Simulation summary

Within ωB97M-V/SMD//B3LYP-D4, the intermediate in the aqueous cleavage of the Si-O bond of Si(OH)3-OSi(NH2)3 (a cluster model of silicon oxynitride) by HF2⁻ (3 further explicit waters, etchant at 1 mol/L, associative path; at this point: adduct) is found to have a Si-O Wiberg bond order (bond to the leaving group) of 0.64, an intrinsic atomic orbital charge on the central Si of 1.90 e, an intrinsic atomic orbital charge on the leaving O of -1.01 e and a Si-F Wiberg bond order (new bond) of 0.44.

Within r²SCAN, an O atom (bonded to 3 Ga; 3.32 Å from the defect) at an O vacancy with one H 2.3 Å away (charge -1; as H on metal; the missing O was bonded to 3 Ga; the metals nearest to the vacant site are Ga at 1.0 Å, Ga at 1.7 Å, Ga at 3.0 Å, Ga at 3.5 Å and Ga at 3.6 Å) in non-crystalline Ga2O3 (remark: such values missed their lab check; a learned potential made the glass; metals trap two of the electrons; includes a lasting rearrangement of the glass) is found to have a quadrupole coupling C_Q of ¹⁷O of 5.45 MHz and a field-gradient asymmetry η of 0.56.

A nearest-neighbor O_C–V_C pair in diamond (carbon) (total magnetic moment 3 μB for q = -1 and 2 μB for q = -2) was studied in DD-r2SCAN (remark: the spin is unsure; a lower electronic state was found; such values missed their lab check), where its emission width at 0 K (hole capture at charge -2) equals 0.32 eV.

Within HSE06 (relaxed in HSE06) + transition-state theory with r2SCAN prefactors, oxygen interstitial defect in amorphous In-Ga-Zn oxide of metal composition In:Ga:Zn = 4:2:3 (averaged across sites) (remark: a learned potential made the glass; not checked against measurements; it may sooner change its charge at some sites; a lower hop is often missed) is found to have a log10 of the lowest-barrier hop's rate per second (charge -2, the spare oxide ion moves on, at 100 °C) of 4.4, a log10 of the lowest-barrier hop's rate per second (charge -2, the spare oxide ion moves on, at 250 °C) of 6.9 and a log10 of the lowest-barrier hop's rate per second (charge -2, the spare oxide ion moves on, at 400 °C) of 8.2.

A nearest-neighbor Cl_O–La_Zr pair in monoclinic zirconium(IV) oxide (P2_1/c) (charge -1, spin 1/2, on the O site with 3 Zr at a mean 2.09 Å, about C1 symmetry, nucleus: Zr with 7 O at 2.05 to 2.28 Å, 5.57 Å from the atom with the most spin) was studied in HSE06 (remark: not checked against measurements), where its quadrupole coupling eQVzz/h of ⁹¹Zr equals -25.9 MHz and its field-gradient asymmetry η equals 0.40.

Within PBEsol on HSE06 geometries, a nearest-neighbor N_C–Si_C pair in 4H-carborundum (4H polytype, charge 0, spin 1/2, on the hexagonal site of C and the quasi-cubic site of C, about Cs symmetry, nucleus: Si with 2 C at 1.87 Å, 1 N at 1.91 Å and 1 Si at 2.17 Å, with the most spin) (remark: this charge is never the stable one) is found to have a net spin on the atom (in its Voronoi cell) of 0.135 electrons.

a 2-atom Nb cluster on θ-TaN(0001), with a full layer of NH in the places of the next N (unreacted with the surface) was studied in PBEsol (remark: the same calculation in r2SCAN+rVV10 missed its lab check; rests on an intact structure that is metastable against reacting with the surface; an idealized termination), where its energy of the heaped or upright form less the flat-lying form equals 2.59 eV.

The Lu_Hf defect in polar orthorhombic hafnium(IV) oxide (Pca2_1) (charge +1, spin 1, about C1 symmetry, nucleus: O with 3 Hf at 2.13 to 2.27 Å and 1 O at 2.35 Å, 4.41 Å from the atom with the most spin) was studied in r2SCAN on HSE06 geometries (remark: a lower, rearranged state exists; the electron may be partly the host's own), where its quadrupole coupling eQVzz/h of ¹⁷O equals -6.78 MHz and its net spin on the atom (in its Voronoi cell) equals 0.483 electrons.

the gas-phase abstraction Ru(cod)(CO)3 + O → Ru(cyclo[CH2CH2CHCHCH2CHCHCH])(CO)3 + OH (cod: 1,5-cyclooctadiene) was studied in ωB97M-V//ωB97X-D3(BJ), where its Eckart tunneling factor at the highest transition state (100 °C) equals 1, its Eckart tunneling factor at the highest transition state (200 °C) equals 1, its Eckart tunneling factor at the highest transition state (300 °C) equals 1 and its Eckart tunneling factor at the highest transition state (400 °C) equals 1.

a Si dangling bond (backed by two Si and one O) near the interface of HfSiO4 on Si(001) (0.7 Å into the Si from interface 1, the upper (001) face of Si against HfSiO4, total charge 0, reaction: among the atoms of Si• + HCl, a step that breaks O-Hf and O-H and forms Si-H and Si-Cl) was studied in HISS (remark: one path at one site in one model; a more direct path may be much lower; not checked against measurements), where its energy of the transition state relative to the neutral dangling bond alone and HCl in the gas equals 1.40 eV.

C on Hf's site near the interface of monoclinic HfO2(001) on amorphous SiO2 (depth 0.4 Å into m-HfO2 measured from interface 2, 7 O neighbours) was studied in HSE06 (remark: one site in one model; this method missed its lab check), where its isotropic O-17 hyperfine coupling of the atom with the most spin (charge state +1) equals -45.0 MHz.

three-step thermal ALD of Ir on the Ir(100) surface with sequential Ir(CH2CHCH2)3, O3 and H2 exposures (doses: 10 Pa for 2 s then 100 Pa for 10 s then 100 Pa for 10 s, with 5 s purges) was studied in a mean-field microkinetic model on optB88-vdW//rev-vdW-DF2 (worse than guessing on published processes) (remark: this model missed its lab check; the model has no sink for the precursor's carbon, so any that stays limits growth; self-limited growth), where its net Ir growth per cycle (200 °C) equals 1.2 atoms/nm² and its net Ir growth per cycle (300 °C) equals 1.1 atoms/nm².

A Zn atom (bonded to 4 O; 2.91 Å from the defect) at an O vacancy with one H 3.6 Å away (charge -1; as H on metal; the missing O was bonded to 1 Ga and 3 Zn; the metals nearest to the vacant site are Zn at 1.2 Å, Ga at 1.6 Å, Zn at 2.4 Å, Ga at 3.0 Å and Ga at 3.5 Å) in amorphous InGaZnO_x (In/Ga/Zn molar ratio 1/3/2) was studied in LAK on r2SCAN geometries (remark: such values missed their lab check; a learned potential made the glass; metals trap two of the electrons, and in HSE06 such forms are almost never as stable as charge +1), where its quadrupole coupling C_Q of ⁶⁷Zn equals 49.0 MHz.

Within HSE06-D3(BJ)//r2SCAN+rVV10 with a CCSD(T) cluster correction, the etch step (*CH2)SiF3 + H2O(g) → *CH3 + SiF3(OH)(g) (H2O breaking the last Si-C back bond) on α-cristobalite SiO2(101) slab terminated by 4.9 single Si–OH groups per nm² of surface (in-plane cell area of 1.63 nm²) (remark: not checked against measurements) is found to have an adsorption energy before reaction (negative if bound) of -0.56 eV, a reaction energy (from the separated reactants to the separated products) of -0.67 eV, a reaction energy (from the separated reactants to the adsorbed products, before desorption) of -1.35 eV and a desorption energy of the gaseous product of 0.68 eV.

One N2 molecule in glassy CaMgSi2O6 (most favorable site in one cell, center to nearest glass atom 2.09 Å before insertion, shortest contact after insertion 2.60 Å for N–O) was studied in r2SCAN+rVV10 (remark: not checked against measurements; a learned potential made the glass; bonds of the glass change), where its solution energy (from the free gas, negative if bound) equals 0.61 eV and its zero-point correction to the solution energy equals 0.05 eV.

Within PBEsol ΔSCF on r2SCAN+rVV10 geometries, a Hf atom (bonded to H and 4 Cl) of intact adsorbed HfCl4 on β-Si3N4(0001) with 6.0 Si-H and 6.0 NH per nm² (adsorbate coverage of 0.67 per nm²) (remark: not checked against measurements; less sure, as electrons probably drifted into a level that the hole pulls down; less sure for a transition metal in a compound) is found to have a core-level Hf 4f7/2 binding-energy shift (relative to Hf bonded to 4 Cl in gaseous HfCl4) of -1.66 eV.

Within HSE06, a nearest-neighbor F_O–Ga_Hf pair in ordered Hf0.5Zr0.5O2 (Pc) (polar orthorhombic phase, Hf and Zr in alternate (001) planes, charge -1, spin 1/2, on the O site with 2 Hf and 1 Zr at a mean 2.11 Å, about C1 symmetry, nucleus: O with 1 Ga at 2.00 Å and 2 Zr at 2.01 to 2.12 Å, 2.0 Å from the atom with the most spin) (remark: this charge is never the stable one) is found to have a principal ¹⁷O hyperfine value (smallest in size) of -47.2 MHz, a principal ¹⁷O hyperfine value (middle in size) of -47.5 MHz, a principal ¹⁷O hyperfine value (largest in size) of -65.5 MHz and a core-polarization part of the isotropic ¹⁷O hyperfine coupling of 4.03 MHz.

Within r²SCAN, interfacial C at coincident Ru(0001)/low-quartz SiO2(0001) (O-terminated) (interfacial solute density of one atom per 0.82 nm², 13:4 surface cells in coincidence at 13.9°, SiO2 side strained by -0.9% and -0.9%) (remark: this method missed its lab check; an idealized interface, with no sites tried inside the SiO2; the fracture surfaces are metastable; the bare oxygen-rich face may have a lower form) is found to have a Rice-Wang change in the work of separation per solute atom (negative if embrittling) (solute on the Ru fracture surface) of -0.31 eV and a change in the work of separation per area (solute on the Ru fracture surface) of -0.06 J/m².

F at a vacancy trap site in hexagonal zirconium (Zr) (P6_3/mmc) was studied in PBEsol on rescaled r2SCAN geometries (remark: not checked against measurements), where its log10 of the vacancies per host atom needed to trap half of the F (100 °C) equals -8.4, its log10 of the vacancies per host atom needed to trap half of the F (400 °C) equals -5.0 and its log10 of the vacancies per host atom needed to trap half of the F (800 °C) equals -3.4.

Within LDA, nitrogen-doped polar orthorhombic Hf0.5Zr0.5O2 (space group Pca2_1), N on 3.12% of anion sites, compensating V_O on 1.56% of O sites (biaxially strained (+2%) (111) film, one Hf16Zr16O61N2 special quasi-random supercell, monodomain state, direction 1 the long axis and direction 3 the polar axis, with P measured from fluorite) (remark: not checked against measurements) is found to have an elastic constant C11 of 355 GPa, an elastic constant C22 of 383 GPa, an elastic constant C33 of 387 GPa, an elastic constant C23 of 126 GPa, an elastic constant C13 of 107 GPa and an elastic constant C12 of 134 GPa.

Within r²SCAN, a near-interfacial O_i defect in the SiO2-on-4H-SiC(11-20) structure (1.7 Å into the 4H-SiC from interface 2, bonded to 3 Si at charge +2, bonded to 1 C + 1 Si at charge -2, Fermi level at the VBM of 4H-SiC, against O2 molecules) (remark: one site in one model; includes a wider rearrangement of the stack; the defect moves or rebonds away from this site; not checked against measurements) is found to have a formation energy (charge +1) of -1.64 eV.

An O atom (bonded to 1 In and 3 Zn; to 2 In and 2 Zn without the defect; 2.75 Å from the defect) at interstitial H (charge -1; as a hydroxyl; nearest metals Zn at 2.2 Å, Zn at 2.4 Å, In at 2.5 Å, Zn at 2.7 Å and In at 2.7 Å) in amorphous In-Ga-Zn oxide (In:Ga:Zn = 5:1:6) was studied in LAK on r2SCAN geometries (remark: such values missed their lab check; a learned potential made the glass; it may ionize in a larger cell; metals trap two of the electrons, and in HSE06 such forms are almost never as stable as charge +1), where its quadrupole coupling C_Q of ¹⁷O equals 1.86 MHz.

Within B3LYP-D4/C-PCM, the second intermediate in the aqueous cleavage of the Ge-Ge bond of Ge(OGeH3)3-GeH3 (a cluster model of germanium under its native oxide) by HF (3 further explicit waters, etchant at 1 mol/L, associative path; at this point: with the bond broken and a new group on the center) is found to have a Ge-Ge distance (bond to the leaving group) of 4.482 Å, a Ge-F distance (new bond) of 1.768 Å and an angle between the new bond and the bond to the leaving group of 163 degrees.

Within RPBE//rev-vdW-DF2, AlH(CH3)2 adsorbed on Al-terminated RuAl(100) precovered with 1.9 tmm per nm² (1.07 nm² cell, tmm: trimethylenemethane) (remark: the same calculation in rev-vdW-DF2 missed its lab check on clean surfaces) is found to have an adsorption energy (negative if bound) of -1.02 eV and a change in adsorption energy from the clean surface (positive if weaker) of 0.26 eV.

atomic H adsorbed on Ru(10-15) precovered with 1.8 chd per nm² (1.69 nm² cell, chd: 1,3-cyclohexadiene) was studied in rev-vdW-DF2, where its shortest bond from adsorbate H to surface Ru equals 1.87 Å.

Within RPBE, a threefold-coordinated Si atom with one dangling bond and three O neighbours, near the interface between SiO2 and Si(001) (3.1 Å into the amorphous SiO2 from interface 1, total charge 0, reaction: Si• + NH3 → Si-NH2 + H) (remark: one path at one site in one model; the bonds that change differ from those named; the products have a lower arrangement; not checked against measurements) is found to have an energy of the final state relative to the neutral dangling bond alone and NH3 in the gas of 0.37 eV.

A gain peak (mostly the umbrella of CH3 bonded to N) in the infrared difference spectrum (after less before, reacting groups only, field normal to the surface, 20 cm-1 line width) of the step SiMe3(NMe2) → SiMe3* + NMe2* on bare InAs(110) surface (simulation cell of 1.6 nm²) was studied in r2SCAN+rVV10 (remark: the product may have lower forms), where its harmonic wavenumber equals 1439 cm-1.

An F atom (in F5W; bonded to W; accepting an H bond from O; one of 5 alike) of the adsorbed product of the step O-H* + WF6 → O-WF5* + HF on Si0.5Ge0.5(100) slab with one Si-bound OH and one Ge-bound H per dimer, alternating between the two sides of the row (adsorbate coverage of 0.82 per nm²) was studied in HSE06 ΔSCF on r2SCAN+rVV10 geometries (remark: not checked against measurements; one random arrangement of the alloy; the product may have lower forms; less sure, as electrons probably drifted into a level that the hole pulls down), where its core-level F 1s binding-energy shift (relative to F bonded to W in gaseous WF6) equals -3.48 eV.

single Pt adatom on a freestanding 1T-ZrSe2 monolayer was studied in r2SCAN+rVV10 (remark: depends on the cell's size; such values missed their lab check), where its transition level above valence band (-1/-2) equals 1.19 eV, its transition level below conduction band (-1/-2) equals -0.35 eV and its transition level relative to the vacuum level (-1/-2) equals -4.80 eV.

Au on 1L 1T-PtS2 (one adsorbed atom) was studied in HSE06//r2SCAN+rVV10 (remark: the same calculation in r2SCAN+rVV10 missed its lab check on barriers), where its hopping diffusion barrier in the easiest direction equals 0.055 eV.

the aqueous reaction of the HF2⁻ ion with Hf(OH)3-NHHf(OH)3 (a model cluster for the oxidised surface of hafnium nitride) that breaks the Hf–N bond (microsolvated by 3 extra waters, 1 mol/L etchant, metal binds the entering ligand first) was studied in r2SCAN-D4/SMD//B3LYP-D4 (remark: this method missed its lab check; the change with temperature is unreliable; rough, as its top isn't a saddle; the metal has fewer neighbors than in many solids, so may react far more easily than its film; the metal may hold too few waters; ωB97M-V's barriers on metals are below measured ones; forms with a further bridge, which can be much lower, were left out), where its log10 of the Eyring rate per bond in s⁻¹ (80 °C, 1 mol/L of etchant) equals 4.1.

Within harmonic transition-state theory on RPBE//rev-vdW-DF2, CH3N(CH)CHC(CH2)O* → CH3NCHC(CH2)O* + CH* on the Ni/Si-terminated NiSi(010) surface (b < a < c) is found to have a log10 of the forward rate constant in s⁻¹ (200 °C) of -0.8, a log10 of the forward rate constant in s⁻¹ (300 °C) of 1.5, a log10 of the forward rate constant in s⁻¹ (400 °C) of 3.2 and a log10 of the backward rate constant in s⁻¹ (300 °C, per site at unit coverages) of -3.9.